First-principles data

r2SCAN+rVV10 gives Cr(110) on ZrO2(210) (polar orthorhombic hafnia structure) a spacing of 1.49 Å.